DFT results

GGA-PBEsol predicts that NbTaC (P3m1, #156) (ordered, space group P3m1, 33% unlike pairs) has a density of electronic states g(E) within roughly 0.4 eV on either side of the Fermi level of 0.380 states/eV per atom.

DFT-LDA predicts that MoNbS4 (P-3m1, #164) (biaxial ε_∥ = -0.8%, (0001) plane) (remark: doubtful: the average over energy may be far from the value at the Fermi level itself, and can even change the other way) has a density of electronic states g(E) within roughly 0.4 eV on either side of the Fermi level of 0.352 states/eV per atom.